DFT results

Al2 Ca1 in Fd3̄m, #227, Al-on-Ca antisite defect; PBEsol + dilute-defect thermodynamics (remark: not checked against measurements); E_f^eff (300 °C, stoichiometric): 1.33 eV; E_f^eff (300 °C, 0.2 at.% excess Al): 0.00 eV; E_f^eff (300 °C, 0.2 at.% excess Ca): 2.97 eV
Al1 Cu3 in Pmmn, #59, Al-on-Cu antisite defect, site of multiplicity 4 and symmetry m.., with the a axis shorter than b; RPBE + dilute-defect thermodynamics (remark: not checked against measurements); E_f^eff (300 °C, stoichiometric): 0.32 eV; E_f^eff (300 °C, 0.2 at.% excess Al): 0.06 eV; E_f^eff (300 °C, 0.2 at.% excess Cu): 0.57 eV
Al3 Zr4 in P6/mmm, #191, vacant Zr site, site of multiplicity 2 and symmetry -6m2; PBEsol + dilute-defect thermodynamics (remark: the same calculation in r2SCAN missed its lab check on diffusion in compounds); E_f^eff (300 °C, stoichiometric): 3.67 eV; E_f^eff (300 °C, 0.2 at.% excess Al): 3.07 eV; E_f^eff (300 °C, 0.2 at.% excess Zr): 4.28 eV
ruthenium aluminide in Pm3̄m, #221, vacant Al site; r2SCAN + dilute-defect thermodynamics (remark: this method missed its lab check on diffusion in compounds; uses lower magnetic states in which it wasn't relaxed); E_f^eff (300 °C, stoichiometric): 3.36 eV; E_f^eff (300 °C, 0.2 at.% excess Al): 3.84 eV; E_f^eff (300 °C, 0.2 at.% excess Ru): 2.88 eV
Al3 Lu1 in Pm3̄m, #221, vacant Lu site; RPBE + dilute-defect thermodynamics (remark: the same calculation in r2SCAN missed its lab check on diffusion in compounds); E_f^eff (300 °C, stoichiometric): 1.10 eV; E_f^eff (300 °C, 0.2 at.% excess Al): 0.07 eV; E_f^eff (300 °C, 0.2 at.% excess Lu): 2.55 eV
zirconium trialuminide in I4/mmm, #139, vacant Zr site, D023 structure; RPBE + dilute-defect thermodynamics (remark: the same calculation in r2SCAN missed its lab check on diffusion in compounds); E_f^eff (300 °C, stoichiometric): 1.43 eV; E_f^eff (300 °C, 0.2 at.% excess Al): 0.04 eV; E_f^eff (300 °C, 0.2 at.% excess Zr): 2.50 eV